First-principles data

Task: estimate the ωB97X-D3(BJ) result for the reactant complex of the gas-phase abstraction Pt(CH3)2(cod) + Br → Pt(CH2)(CH3)(cod) + HBr (doublet; cod: 1,5-cyclooctadiene).
Answer: entropy with respect to the infinitely separated reactants (298 K, 1 bar) -120.5 J/(mol K), length of the additional Pt-Br bond between the two reactants 2.59 Å, Mayer bond order (MBO) of the additional Pt–Br bond linking the reactants 0.73, Hirshfeld partial charge summed over the first reactant's atoms 0.29 e and α minus β electron population on the first reactant's atoms 0.67

Task: estimate the DFT-r2SCAN result for Fe diffusion via vacancies in hexagonal NbN (P-6m2, #187) (Nb-site species + V_Nb pair, chemical-potential range cut off by elemental precipitation or spontaneous vacancies, stability against other compounds not imposed) (remark: this method missed its lab check; diffusion in real samples may be far faster).
Answer: Ea for diffusion, equilibrium cv, Nb-rich 5.98 eV and Ea for diffusion, equilibrium cv, N-rich 3.32 eV

Task: estimate the HSE06-D3(BJ)//r2SCAN+rVV10 with a CCSD(T) cluster correction result for the etch step (*CH2)(*O)2SiF + H(g) → (*CH2)(*O)SiHF + *O• (H• breaking the Si-O back bond, from the Si side; CH2 in place of one of the site's O neighbours) on OH-terminated SiO2(101) (α-cristobalite, single silanols, 4.9 OH nm⁻²) (in-plane cell area of 1.63 nm²) (remark: this method missed its lab check on barriers; a lower path may exist; semilocal DFT tends to lower or remove radicals' barriers; the saddle may be that of another motion).
Answer: forward barrier from the adsorbed state 2.24 eV, transition-state energy relative to the separated reactants 2.22 eV, reverse barrier 0.04 eV and overall activation barrier ΔE‡ (largest uphill difference between any state and a subsequent one) 2.24 eV

Q: What does RPBE on r2SCAN+rVV10 geometries give for an orthorhombic (Pca2_1) Hf0.5Zr0.5O2(001) ferroelectric capacitor with Mo(110) electrodes at zero bias (8 cation planes thick, ordered alloy, bcc Mo strained to fit the film, abrupt single-domain model, polarization counted from cubic fluorite, with 1/2 O added and 1/2 H added for each outermost cation at its top interface) (remark: not checked against measurements; such voltages were far off in lab checks, mostly with the wrong sign)?
A: The top-minus-bottom electron barrier asymmetry at D = 0, expressed as a voltage is 0.10 V.

Q: What does LAK ΔSCF on r2SCAN geometries give for an In atom (with a share of the trapped electrons; neighbours O at 2.07, 2.18, 2.20, 2.37 and 2.37 Å; nearest metal In at 2.83 Å; 2.79 Å from the defect) at interstitial H (charge -1; as a hydroxyl; nearest metals Zn at 2.5 Å, Zn at 2.6 Å, In at 2.8 Å, Ga at 2.9 Å and Zn at 3.1 Å) in a-InGaZnO4 (low density, 5.24 g/cc) (remark: not checked against measurements; a learned potential made the glass; the structure isn't a minimum in HSE06; metals trap two of the electrons, and in HSE06 such forms are almost never as stable as charge +1; without the cell's charged background, about 0.2 eV higher per unit of positive charge)?
A: The XPS chemical shift ΔEb of the In 3d level relative to its mean in the defect-free film is -0.47 eV.

Task: estimate the HSE06+D3(BJ) result for a W vacancy near the interface of amorphous Al2O3 on monolayer WSe2 (3.2 Å into the monolayer WSe2 from interface 2, at a site bonded to 6 Se) (remark: one site in one model; the carrier is trapped on other atoms nearby).
Answer: net spin magnetic moment in charge state -1 1 Bohr magnetons, minimum selenium–selenium separation across the vacancy in the -1 charge state 3.20 Å and peak single-atom spin from Hirshfeld population analysis, on W, in the -1 charge state 0.27 Bohr magnetons

Q: What does r2SCAN+rVV10 give for the band of the up-and-down vibration of H bonded to three Mo (mixed with the in-plane vibration of H bonded to three Mo; 2 modes per cell) at the reacting site after the step H2 → H* + H* (H2 dissociates at a bond to H) on half a monolayer of O in threefold-hollow sites on Mo(110), 2×1 (simulation cell of 1.1 nm²) (remark: not checked against measurements; the product may have lower forms)?
A: The IR intensity per cell with the field normal to the surface is 3.1 km/mol.

Task: estimate the HSE06 ΔSCF on r2SCAN+rVV10 geometries result for a surface O atom (bonded to 3 Hf, and to Si of the adsorbate; 0.9 Å below the adsorbate-free surface's top heavy atom) beside intact adsorbed SiBr4 on hydroxylated monoclinic HfO2(-111), with 2.3 terminal OH and 2.3 bridging OH per nm² (coverage 0.76 per nm²) (remark: its lab check passed, but had no case like this; partly dissociated, with a bond stretched by over 18%; at best metastable, as a reacted form is lower).
Answer: O 1s binding energy (referenced to the vacuum level of the adsorbate-free surface, calibrated to one measured line) 536.00 eV and binding energy offset of the oxygen 1s photoemission peak from the substrate's own peak 0.81 eV

Task: estimate the r2SCAN ΔSCF result for the V_B–Si_As complex in cubic BAs (F-43m, #216) (charge -2, atom: As with 3 B at 2.06 to 2.10 Å, 2.0 Å from the defect) (remark: such values missed their lab check; one k-point can split like atoms by about 0.3 eV).
Answer: change in arsenic 3d binding energy from its perfect-crystal value -2.04 eV, As 3d BE shift due to initial-state effects, relative to the perfect lattice -1.93 eV and core-hole screening component of the arsenic 3d XPS chemical shift vs. the defect-free crystal -0.11 eV

Task: estimate the rev-vdW-DF2 result for the reaction ZrCp2Cl2* + Al(CH3)3* → ZrCp2Cl* + Al(CH3)3Cl* on Al-terminated D023-ZrAl3(110) (remark: this method puts whole depositions too far uphill).
Answer: reaction energy relative to isolated adsorbed species, without coadsorbate interactions 0.16 eV

Q: What does rev-vdW-DF2 on r2SCAN+rVV10 geometries give for single Br atom on free-standing graphene, V6 vacancy (one missing hexagon) (landing-site geometry)?
A: The magnetic moment from the integrated net spin density is 1 Bohr magnetons, the largest opposing on-site moment, absolute value inside the PAW augmentation sphere is 0.49 Bohr magnetons and the largest on-site moment in the PAW sphere, magnitude is 0.51 Bohr magnetons.

Task: estimate the DFT-r2SCAN result for Sn interstitial in a-SiOCN with 11% H (charge state 0, averaged over the lowest-energy site in each cell) (remark: this method missed its lab check; the glass is a bond-switching model).
Answer: nearest-neighbour distance from Sn 1.93 Å

Q: What does transition-state theory on PBEsol with r2SCAN+rVV10's prefactor give for an isolated Pt adatom on graphene under 3% biaxial tensile strain (remark: the same calculation in r2SCAN+rVV10 missed its lab check on barriers)?
A: The jump rate per path along the easiest diffusion direction at 25 °C is 4.5e+09 s⁻¹, the jump rate per path along the easiest diffusion direction at 100 °C is 1.5e+10 s⁻¹ and the jump rate per path along the easiest diffusion direction at 250 °C is 6.2e+10 s⁻¹.

Q: What does DFT-r2SCAN give for the P_Si–Mg_Si complex in β-Si3N4 (minimum-energy configuration at every charge state) (remark: not checked against measurements)?
A: The lowest principal elastic dipole moment at charge -1 and EF = Ev (positive sign: defect expands the lattice) is 6.6 eV, the intermediate principal value of the force dipole tensor (elastic dipole, positive for dilation of the crystal) in the -1 charge state, EF at the valence band top is 10.2 eV and the elastic dipole tensor, max. principal value (q = -1, EF at VBM, > 0 for expansion) is 14.1 eV.

Q: What does r2SCAN ΔSCF on r2SCAN+rVV10 geometries give for an F atom (in CF2; bonded to C; one of 2 alike) of reacted CF2 (turned into CClF2 (with Cl from the slab, on Si)) on Cl-terminated Si(111) (one Cl per top-layer Si atom) (adsorbate coverage of 0.87 per nm²) (remark: not checked against measurements; other products may be lower)?
A: The EB(F 1s) − EB(F 1s, F bonded to C in CF2 gas) is -3.46 eV, the initial-state contribution to the fluorine 1s chemical shift from fluorine bonded to carbon in CF2 vapour is -0.90 eV and the F 1s BE shift due to final-state effects, referenced to F bound to C in CF2 vapor is -2.56 eV.

Q: What does harmonic transition-state theory on optB88-vdW//rev-vdW-DF2 give for RhCl(PF3)2* → RhCl(PF3)* + PF3* on Rh(111) precovered with 12.7 H atoms/nm² (A = 1.57 nm²) (remark: the same calculation in rev-vdW-DF2 missed its lab check on clean surfaces' barriers; the barrier may be too high, as the path starts above the reactants' lowest state; may be too fast, as any rise to the separated fragments isn't counted)?
A: The log10(k1/s⁻¹), forward step, T = 200 °C is 5.0, the log10(k1/s⁻¹), forward step, T = 300 °C is 6.2, the log10(k1/s⁻¹), forward step, T = 400 °C is 7.1 and the log10 of the reactive uptake coefficient at 300 °C, excluding site blocking by the layer is 0.0.